Computed values

[r2SCAN] CsH5I2O6F4 (space group P21/c): I quadrupolar coupling constant CQ (absolute value) = 1132 MHz, highest-frequency I NQR line = 310 MHz
[r2SCAN] hexagonal Y₃Mg₃RhAl₂ (space group P6̄2m): N_4d(EF) of Y in states/(eV·Y atom) = 1.34, N_4d(EF) of Rh in states/(eV·Rh atom) = 0.44, N_3p(EF) of Al in states/(eV·Al atom) = 0.79
[r2SCAN] tetragonal Y₂Rh₂Pd (space group P4/mbm): Pd quadrupolar coupling constant CQ (absolute value) = 134 MHz, highest-frequency Pd NQR line = 40.3 MHz
[r2SCAN] BaNpF6 (space group Fm-3m): magnetisation μ0M = 0.16 T